zinc blende GaAs, N interstitial by hybrid DFT (HSE06) -> d_min(N–As), q = +1 1.75 Å, d_min(N–As), q = 0 1.78 Å, d_min(N–As), q = -1 1.83 Å
monoclinic As₂Se₃, N-on-Se substitution, on the 4e site with 2 As neighbours at a mean 2.41 Å by r²SCAN+rVV10 -> d_min(N–As), q = +1 1.89 Å, nitrogen displacement from the lattice site in the +1 charge state 1.14 Å, d_min(N–As), q = -1 1.76 Å, nitrogen displacement from the lattice site in the -1 charge state 0.54 Å
monoclinic As₂Te₃, N interstitial by DD-RSH-CAM (remark: this charge state isn't settled) -> d_min(N–As), q = -1 1.74 Å
CuAu-ordered GaAlAs₂ in P-4m2, N interstitial, an ordered alloy by hybrid DFT (HSE06) -> d_min(N–As), q = +1 1.79 Å, d_min(N–As), q = 0 1.82 Å, d_min(N–Al), q = -1 1.79 Å